Computed values

compound & symmetry & system & experimental value & functional & remark & ionization energy [eV] \\
\hline
Sn2Ge2SSe3 & #6 & 2D form, 1 monolayer & - & rev-vdW-DF2 & doubtful & 4.93 \\
Sn2Ge6S3Se5 & Pm & sheet, 2 layers & - & HSE06@PBE & doubtful: the reference from which the result counts may be unsound & 4.89 \\
bismuth oxyselenide (Bi2O2Se) & #139 & (101)-oriented surface, t_film = 3.7 Å & Bi2O2Se (I4/mmm): ionisation energy 5.1 eV (n-type, valence band level) & PBEsol & - & 5.14 \\
GaInAsSb & #160 & (11-20)-oriented surface, t_film = 8.8 Å & - & HSE06 & - & 5.11 \\
HgCdSeTe & #156 & (11-20)-oriented surface, t_film = 4.4 Å & - & PBEsol & - & 5.42 \\
MoWTe4 & C2/m & sheet, 4 layers & - & LDA & - & 4.98 \\
WMoO4Br4 & Pm & sheet, 2 layers & - & HSE06@PBE & - & 7.56 \\
BiNbLi2O6 & #148 & (11-20)-oriented surface, t_film = 7.8 Å & - & PBEsol & - & 7.04 \\
PbMgO2 & #99 & 2D form, 4 monolayers & - & rev-vdW-DF2 & doubtful & 4.36 \\
SnSiO4 & #65 & (010)-oriented surface, t_film = 9.7 Å & - & PBEsol & - & 7.02 \\
Bi2Sb2SeSTe4 & #8 & 2D form, 1 monolayer & - & PBE+D3(BJ) & doubtful & 5.64 \\
Pb2SSe & #123 & (110)-oriented surface, t_film = 12.0 Å & - & LDA & - & 4.66 \\
c-boron phosphide & - & (110)-oriented surface, t_film = 19.2 Å & - & PBE & - & 5.27 \\
rutile germanium oxide & #136 & (110)-oriented surface, t_film = 12.5 Å & - & PBE & - & 7.86 \\
ZrSSe & #8 & 2D form, 2 monolayers & - & rVV10 & - & 6.08 \\
SnTiHf4S12 & #2 & 2D form, 2 monolayers & - & rev-vdW-DF2 & - & 6.53 \\